DFT results

LDA on r2SCAN+rVV10 geometries run on vacuum-separated HfO2 (001) slab containing 6 cation planes and constructed from the antipolar orthorhombic structure (space group Pbca), reference cell for hkl: 10.0 × 5.2 × 5.0 Å, adsorbate loading per face: 2 HF per 52 Å² (remark: not checked against measurements; the bare film is only metastable) finished: reaction energy per HF taken up by the bare film (negative if exothermic) = -2.613 eV
harmonic transition-state theory on r2SCAN+rVV10//rev-vdW-DF2 run on the reaction Al(C2H5)3* → Al(C2H5)2* + C2H5* on Al/Rh-terminated RhAl(110) precovered with 9.9 F per nm², 1.01 nm² cell (remark: the same calculation in rev-vdW-DF2 missed its lab check on clean surfaces' barriers; the layer has a lower arrangement that the search missed; the surface itself rearranges; counts from the reactant's rearranged layer; the top may be too high, as its layer is in a higher form than the reactant's; the search may have missed a lower arrangement of the layer; may include a further rebuilding of the surface; any barrier to entering the layer is left out; may be too fast, as any rise to the separated fragments isn't counted) finished: decadic logarithm of the reactive sticking coefficient at 300 °C in the absence of blocking by the layer = 0.0
GGA-PBEsol run on hafnium grain-boundary diffusion along the CSL Σ5 (310)[001] symmetric tilt boundary in face-centred cubic copper (remark: the same calculation in r2SCAN missed its lab check) finished: segregation energy from the energetically most favorable site in bulk copper (negative if exothermic) = -1.52 eV
HSE06-D3(BJ)//r2SCAN+rVV10 run on hydrogen-covered silicon (001)-2×1 surface with its in-plane lattice parameter changed by −1.5%, neutral N atom on Si's site, 2.29 nm² simulation cell (remark: r2SCAN+rVV10 missed its lab check) finished: segregation energy from the ninth atomic layer to the top atomic layer, with that site's H released to the gas as ½ H2, negative if favourable = -1.43 eV